Calculated properties

Within rev-vdW-DF2, H2* + Cl* → HCl* + H* on Mo(321) (7.2 Cl/nm² precoverage) (simulation cell of 1.11 nm² in the surface plane) (remark: the barrier may be too high, as the path starts above the reactants' lowest state) is found to have a H-H distance in the transition state (breaking bond) of 1.13 Å, a H-Cl distance in the transition state (forming bond) of 1.51 Å, a magnitude of the transition state's imaginary frequency (rigid slab) of 500 cm-1, a net Bader charge on the adsorbate in the transition state of -0.52 e and a zero-point correction to the forward barrier of -0.07 eV. Within rev-vdW-DF2, the reaction H2* → 2 H* on Co/Si-terminated CoSi(100) precovered with 13.7 Si per nm² (simulation cell of 1.17 nm² in the surface plane) is found to have a H-H distance in the transition state (breaking bond) of 1.00 Å, a magnitude of the transition state's imaginary frequency (rigid slab) of 926 cm-1, a net Bader charge on the adsorbate in the transition state of -0.33 e and a zero-point correction to the forward barrier of -0.02 eV.